Calculated properties

hybrid DFT (HSE06) predicts that BaCa<sub>3</sub>Zn<sub>2</sub> (No. 99) has an enthalpy of formation of -0.11 eV/atom.
LAK predicts that Si<sub>3</sub>As<sub>4</sub> (No. 227) has an enthalpy of formation of 0.26 eV/atom.
vdW-DF-cx predicts that LaGe<sub>5</sub> (No. 71) (remark: doubtful: it includes the strain energy of another functional's geometry) has an enthalpy of formation of -0.40 eV/atom.
DFT (PBEsol) gives Cd<sub>3</sub>Mg<sub>4</sub>S<sub>6</sub>Se (No. 160) an enthalpy of formation of -1.05 eV/atom.
DFT (PBEsol) predicts that SnPbSi<sub>2</sub>O<sub>8</sub> (No. 35) has an enthalpy of formation of -1.90 eV/atom.
PET-OMat-S (machine-learned potential) gives Nb<sub>2</sub>Mo<sub>4</sub>IrPt (No. 47) an enthalpy of formation of -0.20 eV/atom.
hybrid DFT (HSE06) predicts that HfZr<sub>3</sub>C<sub>4</sub> (No. 221) (remark: doubtful: it includes the strain energy of another functional's geometry) has an enthalpy of formation of -1.02 eV/atom.
SOGGA predicts that SrBiF<sub>5</sub> (No. 15) has an enthalpy of formation of -3.06 eV/atom.
DFT (r2SCAN) gives Rb<sub>2</sub>K<sub>3</sub>LiO<sub>2</sub>Te (No. 25) an enthalpy of formation of -1.28 eV/atom.
DFT (PBEsol) gives SrAu<sub>2</sub>O<sub>4</sub> (No. 88) an enthalpy of formation of -1.18 eV/atom.
DFT (r2SCAN) predicts that Hg<sub>3</sub>Cd<sub>3</sub>S<sub>5</sub>Se (No. 156) has an enthalpy of formation of -0.52 eV/atom.
DFT-LDA predicts that La<sub>6</sub>N<sub>4</sub>SeS (No. 12) has an enthalpy of formation of -1.81 eV/atom.